Relaxed structures from a DFT study of interstitial O near the interface of amorphous SiO2 on amorphous InGaZnO4

They can include metastable forms and reference structures, such as a clean host or a free molecule. Learned potentials proposed many of the starting structures, and made any amorphous part.

A periodic cell (Ga40In40O301Si70Zn40, charge +1, net moment 1 μB), relaxed in HSE06:
491
Lattice="11 11 0 -11 11 0 0 0 26.3236" pbc="T T T"
O -4.123 4.566 0.018
O -6.25 10.324 0.023
O 4.749 10.318 0.028
O -4.121 15.557 0.003
Si -1.689 10.083 0.092
Si 9.314 10.079 0.087
O -3.378 9.972 0.167
O 7.623 9.973 0.169
O -1.247 11.553 0.415
O 9.758 11.553 0.386
O -4.285 12.902 0.405
O 6.713 12.91 0.403
O 1.55 7.5 0.511
O 1.556 18.498 0.52
Zn -2.153 2.153 0.565
Zn 0.442 5.811 0.576
Zn -2.156 13.158 0.585
O -6.353 14.77 0.552
O 4.642 14.78 0.562
Zn 0.445 16.811 0.573
O 2.158 2.5 0.709
Ga -4.727 11.162 0.704
Ga 6.275 11.169 0.694
O 2.172 13.511 0.705
O -8.875 10.447 0.81
O 2.117 10.458 0.793
In -5.604 5.815 0.925
In 5.4 5.807 0.916
O -1.462 6.052 0.997
O -1.459 17.056 0.994
O -4.341 7.466 1.123
O 6.655 7.462 1.12
O -1.009 9.05 1.171
O -1.002 20.055 1.171
In -2.371 7.598 1.89
Ga 0.92 8.73 1.897
In -2.373 18.604 1.881
Ga 0.924 19.731 1.902
Zn 3.007 3.872 1.95
Zn 3.007 14.883 1.962
O -1.941 3.224 2.155
O 1.064 4.74 2.178
In -9.091 12.011 2.188
In 1.899 12.02 2.171
O -1.937 14.236 2.172
O 1.064 15.749 2.183
O -4.94 10.78 2.467
O 6.048 10.811 2.457
O 4.316 5.412 2.667
Zn -6.373 9.384 2.713
Zn 4.606 9.411 2.661
O 4.327 16.425 2.685
Ga -0.302 3.613 2.834
O -8.273 8.461 2.832
O 2.708 8.478 2.812
Ga -0.301 14.627 2.852
O -0.018 7.491 3.088
O -10.255 10.254 3.122
O 0.738 10.266 3.111
O -0.023 18.506 3.105
O -5.002 13.845 3.18
O 6.004 13.861 3.188
O 0.439 2.009 3.291
O -7.478 10.93 3.336
O 3.504 10.957 3.308
O 0.457 13.027 3.299
O -7.864 13.521 3.403
Zn 7.864 13.494 3.439
O 3.134 13.553 3.43
Zn -3.136 13.521 3.464
O 8.177 8.574 3.648
Zn 3.663 7.009 3.721
O -2.819 8.549 3.673
Zn -3.566 10.308 3.824
Zn 7.404 10.316 3.821
Ga -5.449 15.514 3.784
Ga 5.559 15.526 3.801
Zn 3.669 18.001 3.761
O -3.975 5.627 3.933
Zn 0.825 5.907 3.888
O -3.991 16.627 3.901
Zn 0.822 16.925 3.878
In -5.958 12.202 3.992
In 5.023 12.225 3.986
Ga -8.75 9.842 4.133
Ga 2.246 9.86 4.122
O 5.135 8.243 4.193
O 8.558 11.849 4.23
O -2.429 11.851 4.216
O -5.852 8.225 4.272
O -0.642 4.537 4.461
O -0.629 15.551 4.487
In -0.358 0.619 4.635
In -0.351 11.626 4.621
Zn 6.83 7.421 4.806
In -1.013 8.172 4.782
In -1.037 19.199 4.793
O 2.436 6.166 4.948
Zn -4.141 7.403 4.864
O 2.416 17.156 4.959
Ga -8.44 13.219 5.139
O -4.801 10.906 5.248
O 6.153 10.912 5.23
Ga 2.547 13.222 5.155
In -2.58 15.976 5.349
In -2.571 4.938 5.357
O -9.263 11.577 5.359
O 1.742 11.571 5.368
O -6.235 15.577 5.451
O 4.774 15.602 5.468
O -3.665 14.192 5.555
O 7.308 14.173 5.596
O -8.421 9.026 5.706
O 2.638 9.034 5.678
O -0.466 9.864 5.726
O -2.361 6.945 5.838
O -2.414 17.976 5.806
O -0.492 20.878 5.768
Zn 5.027 9.362 5.892
O -6.745 12.888 5.873
O 4.246 12.906 5.886
Zn -5.894 9.334 5.954
O 0.238 7.026 6.109
O 1.848 3.595 6.155
O 0.188 18.07 6.157
O -0.872 1.86 6.299
Zn -0.116 3.654 6.266
Ga 3.145 4.953 6.283
In 7.939 12.239 6.333
In -3.048 12.258 6.315
O -0.861 12.872 6.281
O 1.863 14.573 6.257
Zn -0.136 14.68 6.304
Ga 3.156 15.975 6.292
Ga 1.958 7.528 6.495
Ga 1.912 18.527 6.528
Ga -5.335 14.521 6.713
Ga 5.659 14.523 6.73
O 6.149 7.953 6.858
O -4.741 7.939 6.95
In -9.038 10.52 7.194
In 1.967 10.502 7.214
O -1.522 4.76 7.259
O -1.556 15.811 7.288
O 3.168 6.422 7.42
Ga -0.976 6.614 7.471
O -6.735 10.15 7.514
O 4.205 10.183 7.502
O -2.854 10.543 7.5
O 8.086 10.505 7.476
O -4.847 12.851 7.535
O 2.989 17.366 7.468
Ga -1.008 17.649 7.524
Zn -0.974 9.854 7.601
Ga -6.48 11.975 7.608
Ga 4.474 12.007 7.622
O 6.132 12.825 7.566
O -4.404 4.887 7.708
O -4.466 15.905 7.691
Zn -1.035 20.839 7.659
Ga 7.446 8.805 7.848
Ga -3.439 8.833 7.879
O -7.036 14.906 7.912
O 4.002 14.889 7.908
Zn 5.279 6.627 8.075
O -8.242 12.26 8.143
O -1.746 8.127 8.242
O 1.617 8.62 8.155
O 2.71 12.285 8.155
O -1.865 19.119 8.239
O 1.733 19.658 8.239
Zn -0.579 1.67 8.321
Zn -0.604 12.692 8.31
Zn -5.276 6.606 8.391
O 0.314 10.991 8.45
O -2.484 13.246 8.381
O 8.512 13.182 8.427
O -10.692 10.948 8.466
Ga 2.385 14.045 8.464
Ga 2.466 2.986 8.606
Ga -3.016 3.976 8.58
Ga -3.038 15.044 8.581
O 0.631 3.231 8.828
O 0.378 6.129 8.752
O 0.555 14.305 8.778
O 0.343 17.222 8.83
Ga -4.096 12.44 9.298
Ga 6.826 12.385 9.319
In 2.208 6.991 9.422
In 2.326 17.931 9.422
O -6.594 7.615 9.526
O 4.276 7.62 9.521
O 6.655 9.052 9.505
O -4.125 9.023 9.593
In -6.189 9.609 9.615
In 4.617 9.623 9.593
O -5.883 11.693 9.568
O 5.002 11.709 9.627
Ga -0.204 4.67 9.668
Ga -0.255 15.735 9.682
Zn 4.871 15.059 9.832
Zn -6.061 15.16 9.829
O -2.043 4.874 9.877
Zn -9.627 9.699 9.936
O -4.31 14.224 9.921
O 6.652 14.206 9.914
O -2.105 15.941 9.936
Zn 0.909 9.686 9.995
O 3.133 14.024 10.252
O -7.722 14.053 10.334
O -4.712 6.006 10.475
O -5.014 16.812 10.476
O 3.489 16.554 10.616
O 3.198 5.662 10.712
O 2.832 10.14 10.733
O -0.937 20.598 10.736
O 7.654 11.57 10.758
O -3.296 11.655 10.758
In -2.646 9.645 10.89
O -7.905 10.223 10.856
O -0.707 10.35 10.863
In 7.917 9.464 11.035
In 3.137 12.131 10.994
O -0.136 21.591 10.976
O 1.344 8.055 11.129
Ga -3.041 5.773 11.199
In -7.418 12.212 11.199
Ga -3.306 16.742 11.177
O 1.556 19.023 11.157
Ga -6.193 6.7 11.345
Ga 4.621 6.721 11.327
O -1.253 2.51 11.447
O 0.414 4.957 11.388
O 0.531 15.99 11.355
O -1.313 13.505 11.451
Zn 2.368 15.247 11.542
Zn 2.238 4.195 11.58
O -2.615 18.349 11.625
O -2.008 7.21 11.679
In 7.706 13.487 11.741
Ga -0.45 11.912 11.832
In -3.374 13.529 11.811
O 1.251 12.602 11.968
O 1.506 1.764 12.087
O 4.717 8.456 12.123
O -6.17 8.401 12.151
O -5.45 13.059 12.17
Ga -0.24 1.265 12.309
In 0.165 6.903 12.383
O 5.739 13.481 12.371
In 0.426 17.856 12.494
Zn -0.85 4.021 12.628
O -3.206 4.497 12.551
Zn -0.537 14.854 12.588
O -3.51 15.512 12.564
In 2.679 8.927 12.746
In -8.165 8.97 12.781
O -3.4 9.452 12.808
O 7.526 9.488 13.047
O 4.557 5.72 13.139
O 3.58 12.184 13.057
O 4.66 16.622 13.099
O 9.937 10.978 13.373
O -1.049 11.054 13.429
O -7.378 11.94 13.366
O 2.46 4.214 13.536
O 2.179 6.889 13.452
Zn -2.443 7.872 13.516
O 2.476 15.159 13.476
O 2.325 17.837 13.461
Zn -2.556 18.777 13.539
O -0.652 19.318 13.548
Ga -5.162 9.11 13.601
Ga 5.691 9.148 13.636
Si -5.834 12.403 13.622
Si 5.088 12.544 13.562
O -0.815 16.544 13.617
O -0.583 8.396 13.711
O 5.848 11.12 13.693
O -0.78 5.58 13.758
O -9.649 10.002 13.764
O 1.384 10.156 13.782
Zn -3.025 11.132 13.821
O -4.983 11.041 13.861
In 6.095 15.169 13.899
Si 3.225 16.556 13.929
O -0.195 2.57 13.975
Si 3.117 5.663 13.959
Zn 7.831 11.17 13.958
O -2.789 13.063 13.989
In 1.867 13.054 13.992
In -5.02 15.344 13.99
In 2.048 2.198 14.102
O 8.215 13.048 14.063
O -0.161 13.725 14.133
Si -0.192 20.779 14.095
Si -0.148 9.886 14.163
O -4.183 7.713 14.465
O 6.578 7.692 14.487
O -6.844 9.157 14.581
O 4.041 9.187 14.597
O -5.737 13.586 14.683
O 5.138 13.553 14.789
Si -1.556 13.544 14.95
Si -1.502 2.48 14.973
Si -1.251 16.45 15.181
Si -1.171 5.439 15.317
O -2.337 17.657 15.428
O -4.514 5.249 15.524
O 3.442 5.67 15.546
O -1.949 15.03 15.486
O 3.508 16.599 15.513
O -1.774 3.956 15.568
O -0.716 20.881 15.649
O -2.254 6.589 15.685
Si -3.9 6.682 15.712
O -0.634 10.034 15.717
O -4.599 16.296 15.68
Si -3.978 17.74 15.72
O 2.134 12.953 15.955
O 2.048 2.056 16.068
Si -6.927 9.678 16.129
O 0.036 16.654 16.114
O -1.168 1.443 16.157
O 0.17 5.614 16.169
Si 4.051 9.66 16.159
O -1.287 12.555 16.195
O 5.383 10.567 16.319
O -5.615 10.574 16.379
O 7.896 10.787 16.439
O -8.235 10.546 16.475
O -3.093 10.772 16.505
O 2.743 10.474 16.603
Si 9.523 10.925 16.62
Si -1.487 11.021 16.666
O -6.584 14.717 17.043
Si 3.61 16.089 17.047
Si 3.647 5.119 17.061
O -4.388 7.367 17.079
O 6.721 7.433 17.139
O 4.428 14.726 17.114
O 4.262 8.432 17.172
O -6.811 8.452 17.157
Si -8.527 11.995 17.177
Si 2.478 11.987 17.164
Si -4.468 11.18 17.304
Si 6.517 11.167 17.272
O -4.683 12.778 17.432
O 6.324 12.76 17.435
O 2.091 15.92 17.602
Si 0.584 16.495 17.619
O 2.172 4.96 17.724
Si 0.649 5.489 17.692
Si -5.765 7.488 17.916
Si 5.314 7.488 17.948
O 4.545 6.08 18.008
O -7.209 12.421 18.03
O 3.796 12.406 18.026
Si -6.031 13.526 17.963
Si 4.977 13.505 17.98
O 4.43 17.1 18.013
O 9.945 10.703 18.147
O -1.053 10.778 18.187
O 1.272 11.972 18.237
O 0.576 6.983 18.313
O -9.706 11.843 18.263
O 0.583 17.987 18.254
O -0.359 4.514 18.503
O -0.408 15.545 18.48
O 6.504 10.494 18.74
O -4.492 10.538 18.785
Si -0.085 0.657 19.043
Si -0.07 11.726 19.063
O -0.904 2.036 19.246
O -5.264 8.078 19.347
O -0.927 13.076 19.295
O 5.766 8.061 19.399
O -5.659 14.114 19.425
O 5.368 14.059 19.456
O 2.602 8.087 19.638
O 2.596 19.12 19.589
Si 1.164 18.373 19.699
Si -0.642 3.536 19.756
Si 1.154 7.373 19.756
Si -0.66 14.587 19.758
Si -5.126 9.599 19.928
Si 5.883 9.6 19.931
O -6.656 9.963 20.336
O 4.35 9.956 20.331
O 3.125 14.977 20.448
O 3.112 3.996 20.477
O 0.172 8.401 20.52
O -10.789 10.993 20.471
O 0.28 11.038 20.469
O 1.374 17.017 20.531
O 0.166 19.367 20.49
O 1.323 6.009 20.593
O 0.655 3.483 20.705
O -1.889 4.062 20.663
O 0.651 14.527 20.686
Si 4.704 14.83 20.692
Si -6.305 14.853 20.689
O -1.889 15.123 20.685
O 5.244 5.367 20.879
Si -7.674 8.828 20.856
Si 3.334 8.831 20.881
O 5.257 16.344 20.879
Si 1.759 4.557 21.12
Si 1.784 15.572 21.089
Si 0.613 9.734 21.341
O -4.278 9.761 21.28
O 6.733 9.805 21.274
Si 0.595 20.693 21.33
O -6.963 7.654 21.731
O -8.83 9.584 21.692
O 2.185 9.603 21.713
O 4.045 7.673 21.777
O -6.024 14.002 22.028
O 4.957 13.995 22.048
Si -5.993 6.407 22.07
Si 4.999 6.409 22.087
Si -2.183 3.963 22.25
Si -2.179 14.965 22.268
O -4.534 6.969 22.422
O 6.462 6.955 22.445
O -3.45 14.018 22.522
O 7.536 14.037 22.525
O 1.897 4.715 22.713
O -0.171 9.823 22.727
O 1.922 15.745 22.681
O -0.165 20.77 22.729
O -2.107 8.046 22.837
Si -4.243 10.364 22.796
Si 6.77 10.375 22.803
O -2.117 19.031 22.835
O -2.461 5.422 22.942
O -4.922 11.828 22.887
O 6.093 11.837 22.918
O -0.853 3.434 22.993
Si -4.879 13.425 22.998
Si 6.116 13.436 23.013
O -0.845 14.43 23
O -2.472 16.404 23.001
O -2.664 10.607 23.107
O 8.353 10.603 23.108
Si -3.145 6.877 23.196
Si -3.152 17.87 23.219
O 4.354 5.56 23.333
O 4.367 16.577 23.333
Si -1.566 9.473 23.411
Si 9.434 9.452 23.413
Si 2.91 5.057 23.905
O -4.904 9.367 23.854
O 6.108 9.368 23.852
Si 2.92 16.069 23.892
O -5.205 13.896 24.515
O 5.79 13.916 24.526
Si -0.446 3.463 24.562
Si -0.438 14.455 24.569
O 2.364 6.341 24.742
O 2.367 17.344 24.74
O 0.719 2.377 24.817
O 2.964 3.691 24.786
O -3.413 6.898 24.806
O 0.729 13.371 24.82
O 2.966 14.699 24.769
O -3.413 17.909 24.828
O -1.308 9.41 24.994
O -1.313 20.385 24.996
O -8.171 9.088 25.073
O 2.832 9.088 25.067
O -8.04 11.92 25.099
O 2.977 11.928 25.095
O -0.124 4.951 25.163
O -0.114 15.945 25.165
O -1.879 3.198 25.311
O -1.868 14.189 25.324
Si 2.23 2.367 25.416
Si 2.243 13.374 25.41
In -4.797 8.442 25.628
In 6.198 8.445 25.63
In -2.298 16.272 25.65
In -2.302 5.278 25.652
Si 2.754 7.584 25.707
Si 2.756 18.584 25.71
Si -7.849 10.484 25.88
Si 3.151 10.487 25.872
Si -5.048 14.221 26.088
Si 5.949 14.234 26.098
O -6.691 7.292 26.19
O 4.307 7.291 26.189

A periodic cell (Ga40In40O301Si70Zn40), relaxed in HSE06:
491
Lattice="11 11 0 -11 11 0 0 0 26.3236" pbc="T T T"
O -6.241 10.32 0.004
O 4.744 10.319 0.028
Si -1.693 10.078 0.086
Si 9.301 10.073 0.094
O -3.383 9.968 0.169
O 7.611 9.966 0.168
O -1.25 11.549 0.402
O 9.744 11.546 0.401
O -4.289 12.895 0.403
O 6.707 12.899 0.402
O 1.547 7.488 0.513
O -6.359 14.758 0.546
O 1.544 18.499 0.536
Zn 0.432 5.8 0.585
Zn -2.165 13.149 0.581
Zn 8.834 13.149 0.578
O 4.643 14.767 0.556
Zn 0.43 16.809 0.587
O 2.163 2.505 0.718
Ga -4.732 11.156 0.712
Ga 6.267 11.159 0.714
O 2.166 13.507 0.717
O -8.859 10.463 0.817
O 2.109 10.455 0.797
In -5.605 5.803 0.926
In 5.391 5.797 0.909
O -1.474 6.041 0.991
O -1.474 17.051 1.007
O 6.657 7.446 1.113
O -4.343 7.453 1.113
O -1.011 9.044 1.16
O -1.023 20.047 1.181
In -2.374 7.593 1.884
Ga 0.91 8.719 1.906
In -2.384 18.598 1.908
Ga 0.909 19.717 1.938
Zn 2.99 3.872 1.97
Zn 2.997 14.876 1.974
O -1.963 3.205 2.179
O 1.035 4.727 2.189
In -9.103 12.011 2.199
In 1.888 12.008 2.183
O -1.958 14.215 2.174
O 1.042 15.736 2.188
O -4.964 10.777 2.471
O 6.051 10.788 2.475
O 4.307 5.396 2.658
Zn -6.402 9.385 2.738
Zn 4.607 9.392 2.705
O 4.31 16.409 2.677
O 2.678 8.466 2.829
Ga -0.326 3.602 2.859
O -8.308 8.466 2.858
Ga -0.32 14.607 2.854
O -0.057 7.482 3.082
O 0.725 10.258 3.115
O -0.065 18.494 3.115
O 0.733 21.257 3.131
O -5.016 13.836 3.176
O 5.984 13.839 3.196
O 0.42 1.996 3.305
O 3.489 10.935 3.311
O 0.433 13.007 3.307
O -7.499 10.935 3.35
O -7.886 13.529 3.433
O 3.12 13.53 3.433
Zn -3.154 13.477 3.459
Zn 7.843 13.469 3.463
Zn 3.631 6.984 3.713
O -2.841 8.55 3.657
O 8.146 8.545 3.694
Ga -5.462 15.505 3.787
Ga 5.539 15.509 3.804
Zn 3.646 17.992 3.761
O -3.996 5.611 3.926
Zn 0.783 5.904 3.894
Zn -3.607 10.293 3.852
Zn 7.364 10.291 3.909
O -3.998 16.614 3.922
Zn 0.787 16.909 3.892
In -5.972 12.2 4.006
In 5.009 12.2 3.994
Ga 2.224 9.853 4.143
O 5.113 8.188 4.202
Ga -8.775 9.861 4.175
O -2.452 11.826 4.231
O -5.871 8.208 4.265
O 8.528 11.83 4.281
O -0.663 4.522 4.489
O -0.657 15.523 4.486
In -0.369 11.602 4.635
In -0.37 0.614 4.658
In -1.055 8.168 4.781
In -1.07 19.186 4.814
O 2.402 6.142 4.926
Zn -4.17 7.396 4.859
Zn 6.801 7.386 4.865
O 2.389 17.151 4.945
O 6.048 10.845 5.248
Ga -8.438 13.208 5.174
Ga 2.554 13.208 5.167
O -4.855 10.884 5.26
In -2.604 4.946 5.378
O -9.256 11.565 5.391
O 1.748 11.555 5.378
O -6.248 15.588 5.449
In -2.611 15.923 5.356
O 4.743 15.602 5.462
O -3.718 14.147 5.571
O 7.273 14.174 5.601
O -8.357 9.019 5.72
O 2.655 9.012 5.693
O -0.406 9.827 5.723
O -2.415 6.957 5.828
O -0.379 20.833 5.755
Zn 4.919 9.287 5.919
O -6.73 12.902 5.895
O 4.262 12.915 5.897
O -2.402 17.928 5.865
Zn -5.96 9.309 5.978
O 0.185 7.013 6.1
O 0.172 18.047 6.138
O 1.86 3.571 6.231
O 1.851 14.565 6.231
O -0.881 1.868 6.311
Zn -0.126 3.669 6.309
Ga 3.137 4.984 6.274
O -0.894 12.828 6.298
Zn -0.134 14.612 6.288
Ga 3.123 15.987 6.286
In -3.076 12.247 6.353
In 7.952 12.307 6.393
Ga 1.887 7.534 6.512
Ga 1.879 18.555 6.545
Ga -5.377 14.509 6.726
Ga 5.616 14.52 6.739
O 6.133 7.916 6.882
O -4.778 7.946 6.962
O 8.19 10.397 7.189
In 1.972 10.492 7.242
O -1.561 15.707 7.247
O -1.553 4.785 7.276
In -8.992 10.505 7.261
O 2.986 6.381 7.44
O -2.822 10.49 7.406
Ga -0.991 6.625 7.505
O 2.954 17.373 7.464
Ga -0.999 17.508 7.465
Zn -0.963 9.818 7.593
O -6.748 10.156 7.571
O 4.219 10.156 7.569
Ga -6.487 11.972 7.646
Ga 4.481 11.973 7.618
O -4.869 12.836 7.605
O 6.123 12.813 7.619
Zn -0.953 21.008 7.606
O -4.424 4.904 7.676
O -4.412 15.891 7.662
Ga 7.344 8.919 7.798
Ga -3.48 8.846 7.888
O -7.009 14.907 7.898
O 3.977 14.893 7.899
O -8.238 12.289 8.141
O 2.719 12.275 8.128
O 1.59 8.624 8.167
O 1.603 19.647 8.196
O -1.79 8.121 8.258
Zn -0.642 12.652 8.34
O -2.173 18.761 8.343
Zn -0.611 1.734 8.375
Zn -5.302 6.63 8.397
Zn 5.675 6.592 8.366
O -2.524 13.198 8.437
O 8.483 13.224 8.428
Ga 2.413 3.03 8.482
O 0.302 10.974 8.456
O -10.635 11.08 8.463
Ga 2.384 14.02 8.471
Ga -3.043 4.028 8.592
Ga -3.05 14.996 8.593
O 0.554 14.251 8.741
O 0.587 3.298 8.758
O 0.354 6.181 8.789
O 0.319 17.165 8.785
O -1.423 19.736 9.112
In 2.291 6.968 9.397
Ga -4.202 12.475 9.408
Ga 6.714 12.505 9.446
In 2.277 17.982 9.413
O -6.653 7.644 9.502
O 4.356 7.633 9.485
O 6.769 9.311 9.488
O -4.152 9.137 9.593
Ga -0.216 4.705 9.679
In -6.256 9.623 9.723
In 4.689 9.633 9.708
O -5.974 11.714 9.681
O 4.958 11.749 9.697
Ga -0.221 15.665 9.672
Zn -6.165 15.085 9.831
Zn 4.808 15.107 9.819
O -2.056 4.889 9.92
O -4.379 14.295 9.928
O 6.607 14.328 9.923
O -2.055 15.842 9.911
Zn 0.917 9.647 9.997
Zn 0.892 20.648 10.001
O -7.857 14.009 10.264
O 3.104 14.022 10.255
O -4.699 6.155 10.424
O -4.691 17.142 10.419
O 3.497 5.556 10.565
O 3.495 16.565 10.571
In 8.412 9.736 10.753
O -8.131 10.136 10.771
O 2.835 10.135 10.757
O -3.332 11.713 10.832
O 7.68 11.763 10.809
In -2.651 9.682 10.903
O -0.692 10.344 10.872
O 10.376 10.457 10.904
In 3.163 12.132 11.034
O 1.399 7.994 11.091
In -7.813 12.126 11.055
O 1.396 18.993 11.101
Ga -3.061 5.856 11.206
Ga -3.057 16.799 11.201
O 0.55 4.993 11.334
Ga -6.216 6.739 11.319
Ga 4.789 6.736 11.299
O 0.541 15.959 11.325
O -1.192 2.546 11.446
Zn 2.376 4.274 11.53
O -1.216 13.491 11.455
Zn 2.374 15.29 11.535
O -2.007 7.282 11.666
O -1.977 18.175 11.694
In -3.247 13.627 11.822
In 7.777 13.69 11.798
Ga -0.349 0.958 11.905
Ga -0.397 11.885 11.875
O 1.338 1.67 12.036
O 4.751 8.489 12.041
O 1.301 12.577 12.019
O -6.242 8.484 12.071
O 5.758 13.495 12.346
In 0.147 6.917 12.358
O -5.267 13.474 12.353
In 0.133 17.894 12.351
Zn -0.4 3.859 12.645
O -3.391 4.655 12.565
Zn -0.425 14.828 12.633
O -3.392 15.601 12.563
In -8.298 8.911 12.735
In 2.713 8.914 12.739
O 7.582 9.483 12.653
O -3.422 9.481 12.813
O 4.59 5.723 13.065
O -7.364 12.127 13.123
O 3.647 12.137 13.089
O 4.586 16.709 13.074
O 2.213 6.87 13.394
O -1.053 11.03 13.438
O 2.21 17.854 13.388
O 2.486 4.188 13.465
Zn -2.48 7.897 13.533
Ga -5.234 9.193 13.539
Ga 5.788 9.211 13.479
O 9.964 11.072 13.451
Si 5.166 12.54 13.543
O 2.484 15.167 13.464
Zn -2.479 18.935 13.454
Zn 7.955 11.198 13.604
Si -5.847 12.538 13.568
O -0.75 5.51 13.663
O -0.59 8.375 13.713
O -5.042 11.129 13.698
O 5.98 11.13 13.652
O -0.716 16.477 13.674
O -0.595 19.399 13.677
O -9.614 10.122 13.769
O 1.383 10.111 13.771
Zn -3.067 11.185 13.776
Si 3.149 5.638 13.897
In -5.011 15.239 13.889
In 5.989 15.232 13.891
Si 3.139 16.622 13.9
In 1.955 2.103 14.041
O -2.747 13.084 14.017
In 1.938 13.068 14.014
O 8.256 13.097 13.973
O -0.113 2.69 14.164
Si -0.148 9.861 14.167
O -0.118 13.672 14.162
Si -0.148 20.874 14.158
O -4.31 7.774 14.419
O 6.742 7.846 14.403
O -6.897 9.218 14.528
O 4.126 9.23 14.498
O 5.173 13.544 14.778
O -5.833 13.562 14.788
Si -1.518 2.531 14.967
Si -1.51 13.537 14.987
Si -1.229 5.441 15.204
Si -1.218 16.444 15.206
O -2.324 6.633 15.442
O -2.307 17.64 15.429
O -1.901 4.011 15.527
O -4.63 5.317 15.522
O 3.448 5.648 15.484
O -1.892 15.015 15.544
O -4.638 16.378 15.482
O 3.436 16.64 15.489
Si -3.97 6.736 15.635
Si -3.944 17.78 15.609
O -0.622 10.009 15.726
O -0.627 21.002 15.718
O -8.871 13.027 16.009
O 2.133 13.013 15.983
O 0.055 5.661 16.141
Si -6.923 9.697 16.09
Si 4.096 9.702 16.064
O -1.275 1.528 16.204
O -1.26 12.534 16.224
O 0.056 16.673 16.153
O -5.601 10.6 16.301
O 5.406 10.616 16.283
O -8.229 10.528 16.518
O 2.779 10.519 16.491
O -3.088 10.767 16.492
O 7.914 10.755 16.533
Si -1.48 10.998 16.668
Si 9.518 10.992 16.662
Si 3.625 5.132 17.013
O 6.691 7.432 17.039
Si 3.609 16.121 17.017
O -4.328 7.405 17.056
O -6.76 8.462 17.103
O 4.256 8.465 17.076
Si 2.497 11.992 17.14
O 4.406 14.741 17.071
O -6.577 14.751 17.075
Si -8.501 12.005 17.164
Si -4.472 11.191 17.264
Si 6.526 11.197 17.267
O -4.663 12.79 17.413
O 6.329 12.796 17.415
O 2.127 4.978 17.631
Si 0.603 5.508 17.637
O 2.115 15.966 17.642
Si 0.596 16.512 17.648
Si -5.721 7.503 17.876
Si 5.297 7.516 17.859
Si -6.013 13.536 17.946
Si 4.974 13.53 17.946
O 4.495 6.127 17.953
O -7.181 12.424 18.02
O 3.805 12.416 18.014
O 4.475 17.115 17.963
O -1.056 10.751 18.195
O 9.972 10.754 18.183
O 1.295 11.898 18.215
O 0.56 6.996 18.282
O -9.689 11.925 18.254
O 0.564 17.998 18.296
O -0.371 4.535 18.493
O -0.383 15.542 18.503
O -4.524 10.542 18.745
O 6.445 10.56 18.753
Si -0.05 11.695 19.049
Si -0.05 0.702 19.057
O -0.895 2.062 19.283
O -5.254 8.082 19.324
O 5.752 8.091 19.313
O -0.882 13.06 19.281
O -5.63 14.097 19.423
O 5.348 14.097 19.423
O 2.591 8.107 19.603
O 2.595 19.117 19.609
Si 1.148 7.381 19.72
Si 1.155 18.386 19.731
Si -0.636 3.569 19.758
Si -0.644 14.569 19.763
Si -5.13 9.605 19.902
Si 5.862 9.608 19.906
O 4.336 9.949 20.343
O -6.655 9.962 20.331
O 3.132 4.013 20.444
O 0.162 8.393 20.501
O -10.719 11.031 20.479
O 0.302 11.026 20.466
O 3.116 14.994 20.469
O 0.169 19.397 20.516
O 1.343 6.026 20.564
O 1.358 17.033 20.576
O 0.667 3.514 20.699
O -1.875 4.099 20.679
O 0.651 14.526 20.715
Si -6.289 14.843 20.673
Si 4.699 14.843 20.677
O -1.892 15.083 20.678
O 5.278 5.348 20.88
Si -7.669 8.831 20.867
Si 3.326 8.812 20.867
O 5.25 16.356 20.873
Si 1.783 4.579 21.095
Si 1.774 15.582 21.112
Si 0.613 9.715 21.334
O -4.276 9.768 21.253
O 6.719 9.774 21.256
Si 0.614 20.723 21.344
O 4.043 7.64 21.739
O -6.951 7.663 21.745
O -8.814 9.585 21.719
O 2.179 9.559 21.723
O -6.036 13.991 22.021
O 4.974 13.999 22.026
Si -5.994 6.406 22.073
Si 5.016 6.398 22.076
Si -2.173 3.962 22.261
Si -2.185 14.953 22.262
O -4.528 6.952 22.424
O 6.471 6.968 22.431
O -3.46 14.014 22.526
O 7.548 14.026 22.524
O 1.928 4.734 22.688
O -0.175 9.811 22.718
O 1.911 15.742 22.706
O -0.165 20.806 22.735
O -2.106 8.035 22.831
Si -4.245 10.355 22.776
Si 6.758 10.359 22.78
O -2.097 19.027 22.837
O -4.927 11.817 22.877
O 6.089 11.828 22.884
O -0.845 3.425 23.003
O -2.461 5.409 22.983
Si -4.89 13.415 22.992
Si 6.121 13.425 22.995
O -0.855 14.425 23.007
O -2.473 16.403 22.975
O -2.665 10.6 23.087
O 8.34 10.59 23.092
Si -3.146 6.873 23.205
Si -3.143 17.869 23.206
O 4.377 5.562 23.337
O 4.362 16.576 23.336
Si -1.571 9.466 23.4
Si 9.435 9.459 23.41
O -4.896 9.352 23.837
O 6.097 9.365 23.844
Si 2.925 5.063 23.896
Si 2.917 16.07 23.907
O -5.216 13.878 24.512
O 5.79 13.893 24.513
Si -0.441 3.456 24.572
Si -0.445 14.462 24.575
O 2.371 6.346 24.731
O 0.725 2.372 24.829
O 2.961 3.698 24.781
O -3.415 6.908 24.812
O 0.725 13.382 24.83
O 2.966 14.699 24.783
O 2.365 17.344 24.758
O -3.412 17.904 24.814
O -1.319 9.407 24.985
O -1.32 20.395 24.997
O -8.181 9.089 25.086
O 2.825 9.088 25.073
O -8.03 11.928 25.102
O 2.968 11.928 25.102
O -0.119 4.946 25.165
O -0.126 15.954 25.169
O -1.872 3.189 25.324
O -1.873 14.194 25.331
Si 2.238 2.373 25.424
Si 2.238 13.375 25.422
In -2.307 5.273 25.639
In -4.807 8.445 25.627
In 6.198 8.442 25.625
Si 2.75 7.582 25.709
In -2.307 16.277 25.658
Si 2.747 18.587 25.728
Si -7.846 10.49 25.883
Si 3.146 10.486 25.879
Si -5.055 14.212 26.082
Si 5.946 14.22 26.086
O -6.7 7.295 26.207
O 4.303 7.29 26.192
O -4.129 4.556 26.32
O -4.132 15.55 26.313
